| crystal | space group | measured | functional | enthalpy of formation [eV/atom] |
|---|---|---|---|---|
| monoclinic lutetium chloride (LuCl3) | C2/m | formation enthalpy = -226 kcal/mol (298 K, critical evaluation of experiments) | r2SCAN+rVV10 | -2.62 |